{"compound": "trigonal Be2Si2TaY", "space_group": "P-3m1", "method": "PBEsol", "unit cell dimension a [Å]": 3.707, "lattice parameter c [Å]": 7.303, "ρ [g/cc]": 6.572, "average nearest-neighbour interatomic distance [Å]": 2.355, "shortest interatomic contact [Å]": 2.144}
{"compound": "tetragonal I3NaO8", "space_group": "P-4", "method": "r2SCAN", "ΔHf [eV atom⁻¹]": -0.60}
{"compound": "rhombohedral CHfNTi", "space_group": "R3m", "method": "WC", "N(E) within ~0.4 eV of EF [states/eV per atom]": 0.297}
{"compound": "tetragonal Pb2SSe(100) slab", "space_group": "P4/nmm", "system": "thickness t = 8.6 Å", "method": "r2SCAN", "electron affinity (EA) [eV]": 3.27}
{"compound": "tetragonal Fe2Si2Y(100) slab", "space_group": "I4/mmm", "system": "thickness t = 7.8 Å", "method": "SevenNet-0 (machine-learned potential)", "γ_surf [J/m^2]": 1.81}
{"compound": "rucklidgeite (Bi2PbTe4)", "method": "r2SCAN+rVV10", "mean atomic volume [Å3/atom]": 34.9}
{"compound": "B1 BaO(110) slab", "system": "thickness t = 9.8 Å", "method": "HSE06@PBE", "theoretical Eg^dir [eV]": 2.772, "lab value": "bulk BaO (NaCl type, Fm-3m): smallest direct gap 3.98 eV (single crystal, 2 K, direct gap at X point)"}
{"compound": "orthorhombic C3Ta2Zr(001) slab", "space_group": "Immm", "system": "thickness t = 9.6 Å", "method": "r2SCAN", "remark": "doubtful: it includes the strain energy of another functional's geometry", "γ_surf [J/m^2]": 3.90}
{"compound": "monoclinic AsPS4Sb4", "space_group": "Cm", "method": "PBEsol", "mean atomic volume [Å3/atom]": 22.8}
{"compound": "Zr3Al", "space_group": "Pm-3m", "system": "(111) surface, 5.0 Å film", "method": "LDA", "vacuum work function [eV]": 4.18}
{"compound": "trigonal B3GaIn2N3P3", "space_group": "P31m", "method": "HSE06+D3(BJ)-ATM", "theoretical widest band gap in the vicinity of the Fermi level [eV]": 0.875, "theoretical ε(lowest unoccupied) − ε(highest occupied) [eV]": 0.875}
{"compound": "rock-salt NbC", "space_group": "Fm-3m", "system": "V substituting for Nb, 1 in 16", "method": "PBEsol", "N(E) within ~0.4 eV of EF [states/eV per atom]": 0.382}